Q: What does HSE06 ΔSCF on r2SCAN+rVV10 geometries give for a Si atom (in C4H10O2Si; bonded to 2 O, and to 2 O of the surface) of the adsorbed product of the step O-H* + O-Si(OEt)3* → (O)2Si(OEt)2* + EtOH (earlier: Si(OEt)4 binds at O-H and loses OEt as EtOH) on amorphous SiO2 bearing 4.1 OH groups per square nanometer (surface concentration Γ = 0.69 nm⁻²) (remark: not checked against measurements; one small patch, and a learned potential made the glass; the surface is metastable, as it has a lower form; the product may have lower forms)?
A: The core-level Si 2p3/2 binding-energy shift (relative to Si bonded to 4 O in gaseous Si(OEt)4) is 1.10 eV.

Task: estimate the LAK on r2SCAN geometries result for a Zn atom (bonded to 5 O; 2.60 Å from the defect) at interstitial H (charge +1; as a hydroxyl; nearest metals In at 2.4 Å, Zn at 2.5 Å, Zn at 2.6 Å, In at 2.6 Å and Ga at 2.7 Å) in InGaZnO4 in the amorphous state (remark: such values missed their lab check; a learned potential made the glass).
Answer: C_Q(⁶⁷Zn) 27.9 MHz